DFT results

Compound	Symmetry	Theory	Result
triclinic C9H13NO5	P-1	r²SCAN+rVV10	density-of-states mass of conduction electrons 9.1 m0; 300 K effective density of conduction-band states NC 6.9e+20 cm^-3; energy separation to the next conduction band 0.08 eV; effective hole mass 9.5 m0; DOS effective mass m*_DOS (holes) 7.2 m0; effective DOS Nv (T = 300 K) 4.8e+20 cm^-3
amblygonite (LiAl(PO4)F)	-	r²SCAN	average partial charge on lithium by Bader partitioning 0.92 e; average partial charge on aluminum by Bader partitioning 2.63 e; average partial charge on phosphorus by Bader partitioning 3.91 e; average partial charge on oxygen by Bader partitioning -1.64 e; average partial charge on fluorine by Bader partitioning -0.91 e
cubic Sr2Rh2O7	Fd-3m	r²SCAN	magnetization M 0.36 μB per atom
ErMo6S8	R-3	r²SCAN	ε″ (interband, 3 eV) 14; ε″ (interband, 5 eV) 12
magnesite (MgCO3)	R-3c	r²SCAN	density-of-states mass of conduction electrons 2.0 m0; 300 K effective density of conduction-band states NC 7.2e+19 cm^-3; energy separation to the next conduction band 0.08 eV; effective hole mass 3.4 m0; DOS effective mass m*_DOS (holes) 16 m0; effective DOS Nv (T = 300 K) 1.5e+21 cm^-3
monoclinic Ce5AmP6	C2/m	r²SCAN+rVV10	formation enthalpy -1.68 eV per atom
orthorhombic LuThPt2	Amm2	r²SCAN	optical reflectivity R at 450 nm 43 %; optical reflectivity R at 550 nm 39 %; optical reflectivity R at 633 nm 47 %; optical reflectivity R at 650 nm 50 %
tetragonal FrCuF4	P4/mbm	r²SCAN	principal EFG component Vzz at the Fr site 0.43 ×10²¹ V/m²; asymmetry parameter of the electric field gradient at Fr 0.05; principal EFG component Vzz at the Cu site -22.4 ×10²¹ V/m²; asymmetry parameter of the electric field gradient at Cu 0.03; absolute value of the nuclear quadrupole coupling constant of copper 119 MHz; maximum copper nuclear quadrupole resonance (NQR) frequency 59.6 MHz